DFT results

| formula | system | theory | remark | I_IR per cell (in-plane, x + y) [km/mol] |
|---|---|---|---|---|
| α-cristobalite SiO2(101) with 4.9 single silanols per nm² | band of the bend of OH bonded to Hf and Si (one mode per cell) at the reacting site after the step Si-O-H* + HfCl4 → Si-O-HfCl3* + HCl (earlier: SiCl4 binds at O-H and loses Cl as HCl, then H2O replaces the grafted group's Cl with OH, releasing HCl (three times)), 1.6 nm² cell | GGA-PBEsol | not checked against measurements; the product may have lower forms; rough, from few k-points | 29 |